Simulation summary

We ran GGA-PBE on a 2D sheet of ordered ScSbSeS0.5Te1.5 (remark: doubtful) and found that its electron affinity is 4.61 eV.
When the (11-20) surface of B2AsSb (space group R3m) (7.1 Å film) is calculated with r²SCAN, the electron affinity is 4.61 eV.
We ran PBE+D4 on a (11-20) slab of Al2GaNP2 (space group P3m1) (7.3 Å film) and found that its electron affinity is 4.18 eV.
When the (11-20) surface of Ga2AlSb3 (space group P3m1) (4.4 Å film) is calculated with LDA, the electron affinity is 3.83 eV.
We ran optB86b-vdW on a (100) slab of ordered Ge0.25Si0.75 (space group Pmn21) (7.8 Å film, hydrogen-capped) and found that its electron affinity is 3.24 eV.
When the (010) surface of Cd2SnO4 (space group Pbam) (10.0 Å film) is calculated with GGA-PBEsol, the electron affinity is 5.27 eV.
We ran HSE on a (11-20) slab of ordered AlAs0.5Sb0.5 (space group R3m) (6.2 Å film) and found that its electron affinity is 4.88 eV.
When a (0001) slab of akimotoite (magnesium metasilicate) (space group R-3) (9.1 Å film) is calculated with r²SCAN, the electron affinity is 0.65 eV.
We ran LDA on the (100) surface of Si2CN4 (space group Aea2) (8.3 Å film) and found that its electron affinity is 3.29 eV.
We ran r²SCAN on the (010) surface of Ga3PAs2 (space group Imm2) (18.0 Å film) and found that its electron affinity is 3.99 eV.
We ran PBEsol+D3(BJ) on the (010) surface of SnSi2CGe2 (space group Cm) (7.4 Å film) and found that its electron affinity is 4.35 eV.
We ran GGA-PBE on the (100) surface of Hg5S2Se2Te (space group Imm2) (6.5 Å film) and found that its electron affinity is 4.53 eV.